Crystal	Case	Functional	Remark	Mean ICOHP of the intact back bonds to Ga, In, Zn before the modification (surface O bonded to 1 H of the added atoms) [eV]	Mean ICOHP of the intact back bonds to Ga, In, Zn after the modification (surface O bonded to 1 H of the added atoms) [eV]
OH-terminated a-InGaZnO4 with 3.4 HF/nm² adsorbed (rearranged structure)	surface unit cell of 1.16 nm²	r2SCAN+rVV10	a rebuilt layer, which a real surface needn't reach; from a provisional projection; one patch of a glass that a learned potential made	-4.85	-3.79